Simulation summary

formula	space group	method	states at the Fermi level [per eV per atom]
P2Pd8Zn3	#65	r2SCAN	0.23
AsGaSnSr2	#11	r2SCAN+rVV10	0.032